compound	space group	system	functional	remark	result
β-Ga2O3	#12	pair made of substitutional Li on the Ga site and substitutional N on the O site, charge +1, spin 1, on the Ga site with 4 O at a mean 1.84 Å and the O site with 3 Ga at a mean 1.91 Å, about C1 symmetry, nucleus: Ga with 5 O at 1.92 to 2.04 Å and 1 N at 2.20 Å, 2.2 Å from the atom with the most spin	DD-PBE0 on HSE06 geometries	the isotropic part lacks core polarization	isotropic ⁶⁹Ga hyperfine coupling a 35.4 MHz; axial ⁶⁹Ga hyperfine coupling b (A∥ = a + 2b) 8.14 MHz
AlN	-	pair made of substitutional Zr on the Al site and the N self-interstitial, charge +1, spin 1/2, about C1 symmetry, nucleus: N with 4 Al at 1.86 to 1.91 Å, 2.79 Å from the atom with the most spin	r²SCAN on HSE06 geometries	-	quadrupole coupling eQVzz/h of ¹⁴N -0.41 MHz; net spin on the atom (in its Voronoi cell) 0.035 electrons
hexagonal GaN	#186	knocked-on nitrogen atom, wurtzite, coordinated by 4 Ga, 192-atom supercell at 0 K, recoil direction about 3° from [000-1] and 3° from the direction to a bonded neighbor, impact parameter 0.1 Å with the Ga atom 1.9 Å ahead, single trajectory at a recoil energy of 74 eV	r²SCAN molecular dynamics	-	number of vacant Ga sites left 0.00; number of vacant N sites left 1; number of atoms left out of place (interstitial, shifted or on another element's site) 2; number of atoms that took a like atom's site 0.00; final distance of the struck atom from its site 5.8 Å
amorphous GeSe2	-	reaction Se-Se + HBr → Se-Br + H-Se of one molecule with one Se-Se bond, at one 2.35 Å bond picked as typical, with the attacked Se bonded to 1 Se and 1 Ge, and the leaving Se to 1 Se and 1 Ge at an angle of 91° to the bond	r²SCAN+rVV10	barely checked against measurements; a learned potential made the glass; probably about 0.2 eV too low, to judge by coupled cluster on molecules	activation barrier (from the molecule's lowest state beside the bond) 1.28 eV
a free-standing (001) film of 6 cation layers cut from monoclinic (P21/c) ZrO2	-	2×1 cell, bare, doped with 1 Be for Zr and 1 O vacancy per 54 Å² cell, dopants in the second cation layer	r²SCAN on r²SCAN+rVV10 geometries	not checked against measurements	solution energy (taking up wurtzite BeO and giving off monoclinic ZrO2) 1.751 eV per Be; change on doping in the vacuum-level step (face near the dopants minus far face) -0.04 eV
tetragonal (P42/nmc) HfO2 with Pr on 18.8% of the cation sites and compensating vacancies on 4.69% of the O sites	-	stress-free, one quasi-random Hf26Pr6O61 cell	r²SCAN+rVV10	the tetragonal cell is distorted, and is tetragonal only on average; nearer to cubic than to tetragonal	effective coordination number of Pr 7.4; mean bond length of Pr 2.418 Å; effective coordination number of Hf 6.5; mean bond length of Hf 2.132 Å; effective coordination number of O 3.3; mean bond length of O 2.158 Å
tetragonal PbTiO3	P4mm	Ni on Ti's site	DD-RSH-CAM	less sure for a partly filled d or f shell; this method missed its lab check	transition level above valence band (-1/-2) 0.73 eV; transition level below conduction band (-1/-2) 3.13 eV
the reaction Cu(cyclo[CH2CH2CHCHCH2CHCHCH])(hfac)* → Cu(hfac)* + cyclo[CH2CH2CHCHCH2CHCHCH]* on Al/Cu-terminated θ-CuAl2(101)	-	hfac: hexafluoroacetylacetonate	rev-vdW-DF2	-	Cu-C distance in the transition state (breaking bond) 3.91 Å; magnitude of the transition state's imaginary frequency (rigid slab) 11 cm-1; net Bader charge on the adsorbate in the transition state -2.98 e; zero-point correction to the forward barrier -0.02 eV
bare Ru(0001)	-	band of the Si-C stretch of CH3 bonded to Si (one mode per cell) at the reacting site before the step SiMe3* → SiMe2* + Me* (earlier: SiMe3(NMe2) dissociates at its bond to NMe2), 1.0 nm² cell	PBEsol	such values missed their lab check in r2SCAN+rVV10	harmonic wavenumber 652 cm-1
cubic AlIr	#221	substitutional Co on the Ir site	r2SCAN	-	Bader charge of Co -0.97 e; magnetic moment of Co 1.43 μB; relaxation volume -2.9 Å³; shortest Co-Al distance 2.52 Å; shortest Co-Ir distance 3.01 Å
alpha-quartz SiO2	-	pair made of substitutional F on the O site and substitutional Mg on the Si site, lowest-energy configuration for each charge state	DD-r²SCAN	not checked against measurements	relaxation volume (charge 0) 15.1 Å³
cubic NiSi2	#225	Ag diffusion by exchange with a vacancy, on the Si sublattice, in a pair with one Si vacancy	r2SCAN	-	Bader charge of Ag (at the transition state) -0.15 e; magnetic moment of Ag (at the transition state) 0 μB; relaxation volume (at the transition state) -3.2 Å³; shortest Ag-Ni distance (at the transition state) 2.51 Å; shortest Ag-Si distance (at the transition state) 2.63 Å